Formula, Space group, Theory, Width of hyperbolic range [eV], Mean interband ε2 from 800 to 2500 nm
TbFe₄Al₈, No. 139, r2SCAN, 0.00, 32